compound & case & functional & remark & half the slab's total excess 2D stress along the 5.22 Å lattice vector (tensile positive) [N/m] & excess in-plane normal force per unit width per face perpendicular to the 5.22 Å cell edge (positive in tension) [N/m] & abs. excess shear stress (per face, along the 5.22 Å cell axis) [N/m] \\
\hline
free-standing (011) slab of polar orthorhombic (Pca21) HfO$_{2}$ with 4 cation layers & without surface passivation, polar axis along [001] & r²SCAN+rVV10 & not checked against measurements; includes the effect of the field from its faces' net charge; it may have no barrier to the lower form; only metastable & -1.16 & 4.77 & 1.48 \\